When TlAsS2 in Cc is calculated with r²SCAN, the crystallographic density Dx is 5.36 g/cm3, the formation energy with respect to competing phases is 36 meV atom⁻¹ and the crystal binding energy relative to isolated atoms is 3.01 eV atom⁻¹. As measured, TlAsS2 (lorandite, P21/c) has a density of 5.53 g/cm³ (specific gravity of mineral).
We ran PBEsol on Bi4 O12 Ra3 in Cmmm, #65 and found that its crystallographic density Dx is 8.88 g/cm3, its formation energy with respect to competing phases is 18 meV atom⁻¹ and its density of states at the Fermi energy is 0.10 per eV per atom.
When Be9 N10 Si3 in Pm, #6 is calculated with r2SCAN+rVV10, the crystallographic density Dx is 3.03 g/cm3, the formation energy with respect to competing phases is 35 meV atom⁻¹ and the crystal binding energy relative to isolated atoms is 5.75 eV atom⁻¹.
We ran r2SCAN+rVV10 on Ir1 S1 Sb1 in Pca2₁, #29 and found that its crystallographic density Dx is 10.36 g/cm3 and its crystal binding energy relative to isolated atoms is 5.09 eV atom⁻¹. Experimentally, Ir1 S1 Sb1 (tolovkite, P213) has a density of 10.5 g/cm³.
When Mg2ZnN2 in Ibca is calculated with r²SCAN, the crystallographic density Dx is 3.97 g/cm3, the formation energy with respect to competing phases is 19 meV atom⁻¹ and the crystal binding energy relative to isolated atoms is 3.55 eV atom⁻¹.
We ran r²SCAN on Sr8Zr2Ta19Fe19Co2Sb21S8 in P3m1 and found that its crystallographic density Dx is 9.01 g/cm3, its formation energy with respect to competing phases is 30 meV atom⁻¹, its crystal binding energy relative to isolated atoms is 5.12 eV atom⁻¹ and its density of states at the Fermi energy is 0.05 per eV per atom.
We ran r²SCAN on GaAsO4 in Cmmm and found that its crystallographic density Dx is 6.06 g/cm3, its formation energy with respect to competing phases is 34 meV atom⁻¹ and its crystal binding energy relative to isolated atoms is 4.46 eV atom⁻¹. As measured, GaAsO4 (hexagonal, P3121) has a density of 4.2 g/cm³.
We ran r²SCAN on Fe3 Pt2 Rh3 in P4/mmm, #123 and found that its crystallographic density Dx is 13.15 g/cm3, its crystal binding energy relative to isolated atoms is 5.40 eV atom⁻¹ and its density of states at the Fermi energy is 0.723 per eV per atom.
We ran r²SCAN on ZrW2O8 in P213 and found that its crystallographic density Dx is 4.99 g/cm3, its formation energy with respect to competing phases is 47 meV atom⁻¹ and its crystal binding energy relative to isolated atoms is 6.69 eV atom⁻¹. Experiment gives ZrW2O8 (P213) a density of 5.08 g/cm³.
When Sr2Pb in Fm-3m is calculated with r²SCAN, the crystallographic density Dx is 4.85 g/cm3, the formation energy with respect to competing phases is 22 meV atom⁻¹ and the crystal binding energy relative to isolated atoms is 2.83 eV atom⁻¹.
When ordered ZnSe₀.₂S₀.₈ in I4̄, #82 is calculated with r²SCAN, the crystallographic density Dx is 4.40 g/cm3, the formation energy with respect to competing phases is 4 meV atom⁻¹ and the crystal binding energy relative to isolated atoms is 3.12 eV atom⁻¹.
When Co5 Ge5 Li3 Ta2 Ti3 in C2, #5 is calculated with r2SCAN+rVV10, the crystallographic density Dx is 8.39 g/cm3, the formation energy with respect to competing phases is 4 meV atom⁻¹ and the crystal binding energy relative to isolated atoms is 5.03 eV atom⁻¹.
We ran r2SCAN+rVV10 on F1 H4 P1 in F4̄3m, #216 and found that its crystallographic density Dx is 1.61 g/cm3 and its crystal binding energy relative to isolated atoms is 2.78 eV atom⁻¹.
When Cu2 La1 Sn2 in P4/nmm, #129 is calculated with r²SCAN, the crystallographic density Dx is 7.79 g/cm3, the formation energy with respect to competing phases is -22 meV atom⁻¹, the crystal binding energy relative to isolated atoms is 4.15 eV atom⁻¹ and the density of states at the Fermi energy is 0.36 per eV per atom.
When monoclinic ZrO₂ is calculated with r²SCAN, the crystallographic density Dx is 5.78 g/cm3 and the crystal binding energy relative to isolated atoms is 7.53 eV atom⁻¹. In the lab, ZrO2 (P21/c) shows a density of 5.65 g/cm³ (monoclinic) and a cohesive energy of 7.59 eV per atom (atomization enthalpy at 298 K, from measured heats, thermochemical cycle).
When O2 Sn1 Zn1 in Pnnm, #58 is calculated with r2SCAN+rVV10, the crystallographic density Dx is 5.78 g/cm3, the formation energy with respect to competing phases is 87 meV atom⁻¹ and the crystal binding energy relative to isolated atoms is 4.19 eV atom⁻¹.
When Ho1 Li1 Mg1 N4 W1 in Pna2₁, #33 is calculated with r²SCAN, the crystallographic density Dx is 6.67 g/cm3 and the formation energy with respect to competing phases is 14 meV atom⁻¹.
When BaPbLa2Ga2O8 in P21 is calculated with r²SCAN, the crystallographic density Dx is 6.85 g/cm3 and the formation energy with respect to competing phases is 19 meV atom⁻¹.
We ran r²SCAN on KIrO2 in P63/mmc and found that its crystallographic density Dx is 8.49 g/cm3, its formation energy with respect to competing phases is 52 meV atom⁻¹ and its crystal binding energy relative to isolated atoms is 4.54 eV atom⁻¹.
We ran r²SCAN on Ni1 O3 V1 in R3c, #161 and found that its crystallographic density Dx is 5.44 g/cm3, its formation energy with respect to competing phases is 46 meV atom⁻¹ and its crystal binding energy relative to isolated atoms is 5.58 eV atom⁻¹.
When Ag1 Ba1 Dy1 Te3 in Cmcm, #63 is calculated with r2SCAN+rVV10, the crystallographic density Dx is 6.86 g/cm3 and the formation energy with respect to competing phases is -33 meV atom⁻¹.
We ran r²SCAN on Al3 O6 Sc1 in Pbcn, #60 and found that its crystallographic density Dx is 3.36 g/cm3, its formation energy with respect to competing phases is 83 meV atom⁻¹ and its crystal binding energy relative to isolated atoms is 6.55 eV atom⁻¹.
We ran r²SCAN on B3 Bi1 C3 Lu1 Pd1 Sc1 in R3, #146 and found that its crystallographic density Dx is 6.96 g/cm3, its formation energy with respect to competing phases is 114 meV atom⁻¹ and its crystal binding energy relative to isolated atoms is 6.08 eV atom⁻¹.
We ran r²SCAN on Ta1 Zn5 in Cmmm, #65 and found that its crystallographic density Dx is 9.64 g/cm3, its formation energy with respect to competing phases is 60 meV atom⁻¹, its crystal binding energy relative to isolated atoms is 2.55 eV atom⁻¹ and its density of states at the Fermi energy is 0.30 per eV per atom.
When Be2 Si1 Te4 in I4̄, #82 is calculated with r2SCAN+rVV10, the crystallographic density Dx is 5.09 g/cm3, the formation energy with respect to competing phases is 40 meV atom⁻¹ and the crystal binding energy relative to isolated atoms is 3.49 eV atom⁻¹.
When (PH₄)Cl·3HF in P1, #1 is calculated with r2SCAN+rVV10, the crystallographic density Dx is 1.65 g/cm3, the formation energy with respect to competing phases is 21 meV atom⁻¹ and the crystal binding energy relative to isolated atoms is 2.97 eV atom⁻¹.
We ran r²SCAN on O4 Rb4 Sn1 in P4̄2₁c, #114 and found that its crystallographic density Dx is 4.38 g/cm3 and its crystal binding energy relative to isolated atoms is 3.54 eV atom⁻¹.
When ordered Sn₀.₂₅Ge₀.₇₅B₃ in Imm2, #44 is calculated with r²SCAN, the crystallographic density Dx is 4.37 g/cm3, the formation energy with respect to competing phases is 39 meV atom⁻¹ and the crystal binding energy relative to isolated atoms is 5.55 eV atom⁻¹.
We ran r²SCAN on Al7 O23 P5 in P1, #1 and found that its crystallographic density Dx is 2.49 g/cm3, its formation energy with respect to competing phases is 39 meV atom⁻¹ and its crystal binding energy relative to isolated atoms is 5.95 eV atom⁻¹.
When GaAlN2 in Pna21 is calculated with r²SCAN, the crystallographic density Dx is 4.76 g/cm3, the formation energy with respect to competing phases is 2 meV atom⁻¹ and the crystal binding energy relative to isolated atoms is 5.14 eV atom⁻¹.
When Al3 Ga3 Os5 Ru4 Si9 in P1̄, #2 is calculated with PBEsol, the crystallographic density Dx is 9.37 g/cm3 and the formation energy with respect to competing phases is 8 meV atom⁻¹.
We ran r2SCAN+rVV10 on Ge1 Sb2 Sn1 Te2 in P3m1, #156 and found that its crystallographic density Dx is 6.31 g/cm3, its crystal binding energy relative to isolated atoms is 3.12 eV atom⁻¹ and its density of states at the Fermi energy is 0.016 per eV per atom.